{"compound": "e + GeH2FCl → F + GeH2Cl+ + 2e (dissociative ionization, gas phase)", "method": "CCSD(T)//ωB97X-D3(BJ)", "remark": "not checked against measurements", "thermochemical threshold energy at 0 K [eV]": 13.41}
{"compound": "gas-phase dissociative electron attachment e⁻ + MnCpF → MnF + Cp⁻", "method": "ωB97M-V//ωB97X-D3(BJ)", "remark": "not checked against measurements", "thermochemical threshold energy at 0 K [eV]": 1.57}
{"compound": "appearance of F⁺ from gaseous SiF(NH2)2 under electron impact (co-products: Si(NH2)2 + 2 e⁻)", "method": "r2SCAN-D4//ωB97X-D3(BJ)", "remark": "not checked against measurements", "thermochemical threshold energy at 0 K [eV]": 22.31}
{"compound": "ion-pair dissociation of gaseous Zn(O2CH) into Zn⁺ and O2CH⁻ by electron impact", "method": "r2SCAN-D4//ωB97X-D3(BJ)", "remark": "not checked against measurements", "thermochemical threshold energy at 0 K [eV]": 8.33}
{"compound": "gas-phase ion-pair formation e⁻ + α-terpinene → C10H15⁺ (SMILES C[C](C)C1=CC=C(C)CC1) + H⁻ + e⁻", "system": "parent molecule: 1-isopropyl-4-methyl-1,3-cyclohexadiene", "method": "ωB97M-V//ωB97X-D3(BJ)", "remark": "not checked against measurements", "thermochemical threshold energy at 0 K [eV]": 8.60}
{"compound": "e + TiF(OH) → F + Ti(OH)+ + 2e (dissociative ionization, gas phase)", "method": "CCSD(T)//ωB97X-D3(BJ)", "remark": "not checked against measurements", "thermochemical threshold energy at 0 K [eV]": 13.26}
{"compound": "dipolar dissociation (DD) channel e⁻ + FeF2(CO) → F⁻ + [FeF(CO)]⁺ + e⁻ (gas phase)", "method": "B2GP-PLYP-D3(BJ)//ωB97X-D3(BJ)", "remark": "not checked against measurements", "thermochemical threshold energy at 0 K [eV]": 9.41}
{"compound": "gas-phase ion-pair formation e⁻ + TiCpBr → TiBr⁺ + Cp⁻ + e⁻", "method": "B2GP-PLYP-D3(BJ)//ωB97X-D3(BJ)", "remark": "not checked against measurements", "thermochemical threshold energy at 0 K [eV]": 9.83}
{"compound": "the gas-phase ion-pair formation e⁻ + ClNO → NO⁺ + Cl⁻ + e⁻", "method": "PBE0-D3(BJ)//ωB97X-D3(BJ)", "remark": "not checked against measurements", "thermochemical threshold energy at 0 K [eV]": 7.72}
{"compound": "the gas-phase dissociative electron attachment e⁻ + LaCl2(NCO) → LaCl(NCO) + Cl⁻", "method": "B2GP-PLYP-D3(BJ)//ωB97X-D3(BJ)", "remark": "not checked against measurements", "thermochemical threshold energy at 0 K [eV]": 1.76}
{"compound": "ZrCl + H⁻ channel of DEA to gaseous ZrHCl", "method": "r2SCAN-D4//ωB97X-D3(BJ)", "remark": "not checked against measurements; a ground state's spin is unsure", "thermochemical threshold energy at 0 K [eV]": 2.29}
{"compound": "gas-phase ion-pair formation e⁻ + HfBr(NMe2)2 → Hf(NMe2)2⁺ + Br⁻ + e⁻", "method": "ωB97M-V//ωB97X-D3(BJ)", "remark": "not checked against measurements", "thermochemical threshold energy at 0 K [eV]": 7.03}
{"compound": "gas-phase dissociative electron attachment e⁻ + c-C5HF7 → C5HF6 (SMILES F[C]1C(F)=CC(F)(F)C1(F)F) + F⁻", "system": "parent molecule: 1,3,3,4,4,5,5-heptafluorocyclopentene", "method": "B2GP-PLYP-D3(BJ)//ωB97X-D3(BJ)", "remark": "not checked against measurements", "thermochemical threshold energy at 0 K [eV]": 1.07}
{"compound": "dissociative electron attachment to gas-phase Zn(O2CH)2 forming O2CH⁻ and Zn(O2CH)", "method": "ωB97M-V//ωB97X-D3(BJ)", "remark": "not checked against measurements", "thermochemical threshold energy at 0 K [eV]": 1.05}
{"compound": "gas-phase dissociative electron attachment e⁻ + GeH2(iBu) → GeH2 + iBu⁻", "method": "ωB97M-V//ωB97X-D3(BJ)", "remark": "not checked against measurements", "thermochemical threshold energy at 0 K [eV]": 1.93}
{"compound": "the gas-phase dissociative ionization e⁻ + GeH2(PH3) → GeH2 + PH3⁺ + 2 e⁻", "method": "ωB97M-V//ωB97X-D3(BJ)", "remark": "not checked against measurements", "thermochemical threshold energy at 0 K [eV]": 10.60}
{"compound": "e + HfFCl2 → Cl + HfFCl+ + 2e (dissociative ionization, gas phase)", "method": "ωB97M-V//ωB97X-D3(BJ)", "remark": "not checked against measurements", "thermochemical threshold energy at 0 K [eV]": 12.75}
{"compound": "the gas-phase dissociative ionization e⁻ + AlH3(NH3) → AlH3⁺ + NH3 + 2 e⁻", "method": "ωB97M-V//ωB97X-D3(BJ)", "remark": "not checked against measurements", "thermochemical threshold energy at 0 K [eV]": 11.49}
{"compound": "the gas-phase dissociative electron attachment e⁻ + Al2Me6 → AlMe3⁻ + AlMe3", "method": "ωB97M-V//ωB97X-D3(BJ)", "remark": "not checked against measurements", "thermochemical threshold energy at 0 K [eV]": 1.04}
{"compound": "gas-phase dissociative ionization e⁻ + 2-C5F8 → CF3CF2CCCF2 + F⁺ + 2 e⁻", "system": "parent molecule: octafluoro-2-pentyne", "method": "r2SCAN-D4//ωB97X-D3(BJ)", "thermochemical threshold energy at 0 K [eV]": 22.13}
{"compound": "the gas-phase dissociative electron attachment e⁻ + BCl(OtBu) → BCl + OtBu⁻", "method": "ωB97M-V//ωB97X-D3(BJ)", "remark": "not checked against measurements", "thermochemical threshold energy at 0 K [eV]": 2.34}
{"compound": "gas-phase ion-pair formation e⁻ + MeOCH2CH2OMe → CH3OCHCH2OCH3⁺ + H⁻ + e⁻", "system": "parent molecule: 1,2-dimethoxyethane", "method": "PBE0-D3(BJ)//ωB97X-D3(BJ)", "remark": "not checked against measurements", "thermochemical threshold energy at 0 K [eV]": 9.63}
{"compound": "e + Mo(PF3)4 → PF3 + Mo(PF3)3+ + 2e (dissociative ionization, gas phase)", "method": "r2SCAN-D4//ωB97X-D3(BJ)", "remark": "not checked against measurements", "thermochemical threshold energy at 0 K [eV]": 9.67}
{"compound": "e + B(SiH3)Cl2 → SiH3 + BCl2+ + 2e (dissociative ionization, gas phase)", "method": "ωB97M-V//ωB97X-D3(BJ)", "remark": "not checked against measurements", "thermochemical threshold energy at 0 K [eV]": 10.95}